DFT results

According to PBEsol, Cu3AgIn2 (space group P1) (remark: doubtful: the cell and its end members may not have kept one structure) has an Ag2In–Cu2In mixing energy (C2/c endmembers as reference) of 4.095 meV/atom.